Simulation summary

r2SCAN predicts that CaLaTiMoO6 (space group Pc) has a magnetic moment per atom of 0.00 μ_B/atom.

r2SCAN+rVV10 predicts that Ra2NdBiO6 (space group C2/m) (remark: 4f moments left out) has a magnetic moment per atom of 0.00 μ_B/atom.

r2SCAN+rVV10 gives Na2ZnSiSe4 (space group I-4) a magnetic moment per atom of 0.00 μ_B/atom.

r2SCAN+rVV10 predicts that Cs2Ag2VS4 (space group Ibam) (remark: the magnetic order is undecided) has a magnetic moment per atom of 0.11 μ_B/atom.

r2SCAN gives Rh3HgPbS2 (space group R-3m) a magnetic moment per atom of 0.00 μ_B/atom.

r2SCAN predicts that FeCo5Si2 (space group P4/mmm) has a magnetic moment per atom of 1.21 μ_B/atom.

PBE gives ThB12 (space group Fm-3m) a magnetic moment per atom of 0.00 μ_B/atom.

r2SCAN gives HfRe2B (space group Pnma) a magnetic moment per atom of 0.00 μ_B/atom.

r2SCAN+U gives CoMnFeOsO6 (space group R3) a magnetic moment per atom of 0.00 μ_B/atom.

HSEsol gives AgBeSi3P5 (space group P1) a magnetic moment per atom of 0.00 μ_B/atom.

PBE gives Lu3S4I (space group Cc) a magnetic moment per atom of 0.00 μ_B/atom.

r2SCAN+rVV10 predicts that NbS2Br2 (space group C2/m) has a magnetic moment per atom of 0.00 μ_B/atom.